crystal; symmetry; case; theory; energy difference ΔE with respect to the Cm arrangement having 62% dissimilar-atom pairs [meV atom⁻¹]
SnGe2Si; Cm; R3m order with 25% unlike pairs; GFN1-xTB (tight binding); 72.97